{"compound": "Bi3SbS6", "space_group": "R3m", "method": "HSE06+D3", "magnetic moment [Bohr magnetons per atom]": 0.00}
{"compound": "beta-InSe", "space_group": "P63/mmc", "system": "Ge on Se's site", "method": "r²SCAN+rVV10, against HSE06's band edges", "acceptor ionisation energy (E_A − E_V) [eV]": 0.68, "ionisation energy of the defect's deepest level with respect to the closer band edge [eV]": 0.52, "defect emission peak energy [eV]": 0.43, "classical carrier capture barrier ΔE_b [eV]": 0.18}